optB88-vdW//rev-vdW-DF2 gives SiH3 adsorbed on Mo(321) precovered with 3.0 (CH3)3CN per nm² (1.67 nm² cell) (remark: the same calculation in rev-vdW-DF2 missed its lab check on clean surfaces; the layer has a lower arrangement that the search missed; the search may have missed a lower arrangement of the layer) a ΔEf [SiH₄(g)/H₂(g) reference] of -2.40 eV.